DFT results

According to r²SCAN, monoclinic niobium(V) oxynitride (NbON) [#12] has a hole mass (along b) of 0.56 m_e and a hole mass (along c) of 1.3 m_e.
At the r²SCAN+U+rVV10 level, TlNiRhCl6 [P312] shows a hole mass (in the ab plane) of 4.8 m_e and a hole mass (along c) of 3.2 m_e.
At the r²SCAN+rVV10 level, C28H36S2 [P-1] shows a hole mass (along a) of 1.5 m_e and a hole mass (at 8° from b) of 38 m_e.
At the r²SCAN+rVV10 level, Ba3CaP2Cl2 [Cm] shows a hole mass (along b) of 4.2 m_e, a hole mass (along c) of 5.0 m_e and a hole mass (normal to the bc plane) of 24 m_e.